compound; space group; functional; real relative permittivity (n² − k²) at 633 nm; imaginary part of the dielectric constant at a wavelength of 633 nm
rhombohedral Ni12EuB6; R-3m, no. 166; r2SCAN meta-GGA; -5.8; 17